Computed values

At the HSE level, NaBeZn3P3 [Cm] (remark: doubtful: it includes the strain energy of another functional's geometry) shows a mixing enthalpy with respect to R-3m NaBe4P3 and R-3m NaZn4P3 of 43.27 meV/atom.